Compound & Case & Functional & Remark & Result \\
\hline
SiO2/Si(001) & Si atom (bonded to 1 F at 1.61 Å and 3 Si at 2.34 to 2.42 Å; bonded to the added F; 0.7 Å into the Si from the interface) at a Si dangling bond (backed by three Si, a model of the Pb1 centre) with added F (charge 0; at the interface) in a stack & HSE06 & one small model of the interface & intrinsic-atomic-orbital (IAO) charge of Si (ground state) 0.54 e \\
amorphous In-Ga-Zn-O (In:Ga:Zn = 2:1:2) & Ga atom (bonded to 4 O; 3.44 Å from the defect) at interstitial H (charge -1; as H on metal; nearest metals Zn at 1.7 Å, Zn at 1.8 Å, In at 3.0 Å, Ga at 3.0 Å and In at 3.2 Å) & HSE06 on r2SCAN geometries & such values missed their lab check; a learned potential made the glass; usually not the lowest form at this charge & quadrupole coupling C_Q of ⁷¹Ga 10.1 MHz \\